a •C≡Si_3 centre near the polar-face 4H-SiC/SiO₂ interface (0.8 Å into the 4H-SiC from interface 2, the C face, (000-1), of 4H-SiC against SiO2, total charge 0, reaction: among the atoms of C• + HCl, a step that breaks Cl-H and forms Si-Cl and O-H) was studied in r²SCAN (remark: one path at one site in one model; not checked against measurements), where its energy of the initial state with respect to the neutral dangling bond plus free HCl equals 0.14 eV, its final-state energy, E_FS, with the bare neutral dangling bond and HCl in the gas phase as the energy zero equals 1.43 eV and its ΔE of reaction, isolated reactants to isolated products equals 2.89 eV.